First-principles data

According to PBEsol on r²SCAN geometries, a lanthanum substitutional on tantalum in hexagonal tantalum nitride in P-62m, no. 189 (lowest of the nonequivalent sites, elemental-reference or zero-vacancy-energy bounds for the rich limits, equilibrium with other compounds disregarded) (remark: not checked against measurements; may not be converged with the cell's size) has a defect formation energy of dissolved La, Ta-rich chemical potentials, bulk La reference of 1.75 eV and a defect formation energy of dissolved La, N-rich chemical potentials, bulk La reference of -0.94 eV.
According to r²SCAN+rVV10, an interstitial H defect in the near-interface region of an amorphous SiO2/monolayer MoS2 stack (0.4 Å deep on the ML MoS2 side of interface 1, +1 charge state bonded to 1 O, -1 charge state bonded to 1 H) (remark: one site in one model; a metastable level in HSE06; the defect moves or rebonds away from this site; its depth differs with its charge; the same calculation in HSE06 missed its lab check) has a (0/-1) charge transition level above the VBM of monolayer MoS2 of 1.04 eV.
According to transition-state theory on RPBE with r²SCAN+rVV10's prefactor, a single Mg adatom on Ta(110) (remark: the same calculation in r2SCAN+rVV10 missed its lab check on barriers) has a Γ_hop per path in the easiest direction at 25 °C of 2.9e+10 s⁻¹ and a Γ_hop per path in the easiest direction at 100 °C of 6.5e+10 s⁻¹.
According to r2SCAN, an O atom (bonded to 3 In and 1 Zn; 2.82 Å from the defect) at an O vacancy (charge 0; the missing O was bonded to 3 In and 1 Zn; nearest metals In at 1.7 Å, Zn at 1.8 Å, In at 2.1 Å, In at 2.6 Å and Zn at 3.5 Å) in amorphous multicomponent oxide with In, Ga and Zn cations in a mole ratio of 2:1:2 (remark: such values missed their lab check; a learned potential made the glass) has a ¹⁷O quadrupolar coupling constant C_Q of -2.80 MHz and an electric-field-gradient (EFG) asymmetry η of 0.16.
According to PBEsol ΔSCF on r²SCAN+rVV10 geometries, a Te atom (in C3H9ClSbSiTe; bonded to Si and Sb) of the adsorbed product of the step O-SbCl2* + Te(SiMe3)2 → O-SbCl(Te(SiMe3))* + SiMe3Cl (earlier: SbCl3 binds at O-H and loses Cl as HCl) on α-cristobalite SiO2(101) with 4.9 Q³ silanols/nm² (adsorbate coverage of 0.61 per nm²) (remark: its lab check passed, but had no case like this; its calibration, in a metal, may not carry over; the product may have lower forms; less sure, as electrons probably drifted into a level that the hole pulls down) has a Te 3d5/2 core ionization energy (relative to the vacuum level of the surface with no adsorbate, calibrated using one experimental peak) of 578.34 eV.
According to B3LYP-D4/C-PCM, the intermediate in the aqueous cleavage of the Si-H bond of SiH(OH)2-H by HF (3 further explicit waters, etchant at 1 mol/L, associative path; at this point: adduct) has a Si–H distance to the leaving group of 1.489 angstrom, a new Si–F bond length of 1.769 angstrom and an angle between the newly formed bond and the leaving-group bond of 89 deg.
According to HSE06, an interstitially incorporated O2 molecule in amorphous indium-zinc oxide (In:Zn molar ratio of 1:1) (averaged over sites neighbouring voids) (remark: a learned potential made the glass; not checked against measurements, and a related check on crystals missed) has an effective electron–electron correlation energy U of 0.22 eV.
According to PBEsol on HSE06 geometries, a pair made of an aluminum substitutional on zirconium and a lanthanum substitutional on hafnium in HZO in Pc, no. 7 (polar orthorhombic phase, Hf and Zr in alternate (001) planes, charge -1, spin 1/2, about C1 symmetry, nucleus: Zr with 7 O at 2.02 to 2.36 Å, 3.66 Å from the atom with the most spin) (remark: this charge is never the stable one; the isotropic part is numerically unsure by about 3 MHz; the isotropic part lacks core polarization) has an isotropic hyperfine parameter a for zirconium-91 of 2.72 MHz.
At the RPBE//rev-vdW-DF2 level, the reaction CH3CH2OH* → CH3CH2O* + H* on Mo(110) precovered with 1.8 CH2CHCHCH2 per nm² (1.12 nm² cell) (remark: not checked against measurements; the layer has a lower arrangement that the search missed) shows a reaction energy at infinite separation of the adsorbed species of -1.42 eV.
At the HSE06-D3(BJ)//r²SCAN+rVV10 level, the etch step (*Ge)SiBr3 + H(g) → *Ge• + SiHBr3(g) (H• breaking the last Si-Ge back bond, from the Si side) on Ge(111) whose top-layer Ge atoms each carry one H (A = 1.25 nm² per surface cell) (remark: this method missed its lab check on barriers; no saddle was found; semilocal DFT tends to lower or remove radicals' barriers) shows a maximum energy climb along the path through desorption, from any state to a later one of 0.60 eV.
According to RPBE, isolated W_ad on Ru(0001) with a 1/4 ML N adlayer (remark: the same calculation in r2SCAN+rVV10 missed its lab check on metal adatoms; the added element's arrangement is assumed) has an adsorption energy relative to the free atom (negative = bound) of -5.687 eV.
At the G0W0@ωB97X-D3(BJ)//ωB97X-D3(BJ) level, gaseous WCp2H2 (name: bis(cyclopentadienyl)dihydridotungsten) (remark: not checked against measurements) shows an E_B of occupied level 13 (numbered from the HOMO, degenerate levels grouped) of 22.6 eV and an E_B of occupied level 14 (numbered from the HOMO, degenerate levels grouped) of 27.1 eV.
According to r2SCAN, an H atom (neighbours Zn at 1.75 Å (which has 3 O), Zn at 1.80 Å (3 O); nearest O at 2.70 and 2.79 Å) at an O vacancy holding one H (charge 0; as H on metal; the missing O was bonded to 1 In and 3 Zn; nearest metals Zn at 1.9 Å, Zn at 2.2 Å, Zn at 2.2 Å, In at 2.7 Å and Zn at 3.1 Å) in indium zinc oxide (amorphous, 1 In per 5 Zn) (remark: a learned potential made the glass; it may ionize in a larger cell; this form is never the stable one in HSE06) has a s-projected atomic spin population (PAW sphere) of 0.006 electrons.
According to harmonic transition-state theory on r²SCAN+rVV10//rev-vdW-DF2, the reaction SiH2Br2* → SiH2Br* + Br* on Mo/Si-terminated tetragonal MoSi2(110) (remark: the same calculation in rev-vdW-DF2 missed its lab check on barriers; it probably has a faster way to split; the saddle is mainly another motion than the bond's breaking) has a log10 of the forward rate constant in s⁻¹ at 200 °C of 9.9, a log10 of the forward rate constant in s⁻¹ at 300 °C of 10.4, a log10 of the forward rate constant in s⁻¹ at 400 °C of 10.6, a log10 of the reverse rate constant in s⁻¹ at 300 °C, per site at unit coverages of 8.5 and a reactive sticking coefficient at 300 °C (log10) of 0.0.
At the LC-ωPBE-D3(BJ)/SMD//B3LYP-D4 level, the aqueous cleavage of the Si-Si bond of Si(OH)F-Si on an edge of a ten-atom cage cut from silicon and capped with H, as on a (100) face (a cluster model of silicon) by HF2⁻ with NH4⁺ (3 further explicit waters, etchant at 1 mol/L, its parts already together, associative path) (remark: this method missed its lab check) shows a Gibbs energy of activation at 25 °C taken as the largest increase from the reactants or any preceding minimum of 66.5 kJ mol⁻¹ and a decadic logarithm of the Eyring–Polanyi rate per bond in s⁻¹ at 25 °C with the pre-formed etchant complex at 1 mol dm⁻³ of 1.1.
At the HSE06 level, an adatom of Ni on free-standing monolayer 1T-HfS2 (remark: a charge is only barely stable; such values missed their lab check) shows a (2+/+) level relative to the valence band maximum of 0.13 eV, a (2+/+) level's depth below the conduction band minimum of 2.05 eV and an absolute (+2/+1) transition level (vacuum level = 0) of -6.92 eV.
At the DD-r²SCAN level, N on C's site next to Ti on Si's site in 4H-SiC in P63mc (in its lowest form at each charge) (remark: not checked against measurements) shows a relaxation volume ΔV_rel of the 0 charge state of 4.1 Å3, a slope of the defect formation energy versus biaxial strain in the (001) plane (tensile positive) for charge state 0 of -182 meV/%, a rate of change of the formation energy with uniaxial-stress tensile strain along [100], q = 0, lowest value over orientations of -80 meV/% and a rate of change of the formation energy with uniaxial-stress tensile strain along [100], q = 0, highest value over orientations of -57 meV/%.
According to RPBE//rev-vdW-DF2, the reaction Co(EtCp)2* + O* → Co(EtCp)* + cyclo[C(CH2CH3)(O)CHCHCHCH]* on Co(0001) (remark: the program warned about an electronic state; the path may rise further; only an estimate, as no saddle converged) has an activation energy relative to the separately adsorbed reactants of 2.46 eV.
According to harmonic transition-state theory on r²SCAN+rVV10//rev-vdW-DF2, the surface reaction SiF(CH3)2_ads → SiFCH3_ads + CH3_ads over Pt(111) (remark: the same calculation in rev-vdW-DF2 missed its lab check on barriers) has a log10 of the forward rate constant in s⁻¹ at 200 °C of 8.6, a log10 of the forward rate constant in s⁻¹ at 300 °C of 9.2, a log10 of the forward rate constant in s⁻¹ at 400 °C of 9.7 and a log10 of the reverse rate constant in s⁻¹ at 300 °C, per site at unit coverages of 3.0.
According to HSE06 ΔSCF on r²SCAN+rVV10 geometries, a Cl atom (bonded to Si, and to Al of the surface; Cl-Si 2.09 Å, Cl-surface Al 2.38 Å) of intact adsorbed SiCl4 on AlN(0001) with 3/4 ML of F (1 ML = one per top-layer Al atom) (adsorbate coverage of 1.00 per nm²) (remark: its lab check passed, but had no case like this; the slab has an unscreened polarization field; the slab's own field lowers the top's lines by roughly 0.55 eV against the substrate's; at best metastable, as a reacted form is lower; a bond of the surface opens) has a Cl 2p3/2 core ionization energy (relative to the vacuum level of the surface with no adsorbate, calibrated using one experimental peak) of 207.10 eV.
At the r2SCAN level, Cl at the Σ9 (114)[1-10] symmetric tilt boundary in body-centred cubic W (areal solute density 1.17 atoms/nm²) (remark: this method missed its lab check) shows a most negative segregation energy among the sites, from the most stable site in bulk W (negative = attractive) of -3.21 eV.
According to HSE06+D3(BJ), a (V_S + 2F) defect near the interface of amorphous HfO2 with a MoS2 monolayer (at a depth of 1.5 Å in single-layer MoS2 from interface 1) (remark: one site in one model; includes a wider rearrangement of the stack; not checked against measurements) has an E_b relative to 2 free F atoms (positive if bound), at fixed charge q = +1 of 7.48 eV.
According to ωB97M-V//ωB97X-D3(BJ), gas-phase ligand exchange between Pt(CH3)F5 and Al(CH3)3 to form Pt(CH3)2F4 and Al(CH3)2F has an Eckart tunneling correction factor at 100 °C for the highest transition state on the triplet path of 1, an Eckart tunneling correction factor at 200 °C for the highest transition state on the triplet path of 1, an Eckart tunneling correction factor at 300 °C for the highest transition state on the triplet path of 1 and an Eckart tunneling correction factor at 400 °C for the highest transition state on the triplet path of 1.
According to PBEsol ΔSCF on r²SCAN+rVV10 geometries, a Cl atom (bonded to Mo, and to Pd of the surface; one of 2 alike) of intact adsorbed MoO2Cl2 on adsorbate-free Pd (111) facet (adsorbate coverage of 0.95 per nm²) (remark: its lab check passed, but had no case like this; at best metastable, as a reacted form is lower) has a Cl 2p3/2 binding energy (referenced to the Fermi level, calibrated to one measured line) of 198.26 eV.